formula  symmetry  system  theory  conduction band minimum below the vacuum level [eV]
Li8TaNb7O24  R3  (10-10) surface, ending in 4 O over Li4Nb4O4, from the bulk band edges  HSE06 hybrid DFT  3.42
C₁₈H₁₂F₄MnN₂O₆  P-1  (1-10)-oriented surface, top layer H (out of CH), then N, C (out of CF), H, C, C, H, C (out of CO₂), C, half a plane of H and 2 H, from the bulk band edges  HSE06 hybrid DFT  3.51
MgVO₃  Cmcm  (111)-oriented surface, top layer O, then O and MgV, from the bulk band edges  r2SCAN+U  2.58
chalcopyrite BeGeP₂  -  (101)-oriented surface, top layer half a plane of P, then Be, from the bulk band edges  r2SCAN meta-GGA  3.91